First-principles data

Within PET-MAD-S 1.6 (machine-learned potential), the (100) surface of BaMg2AgZn (I4mm) (9.1 Å film) is found to have an E_surf of 0.69 J/m^2.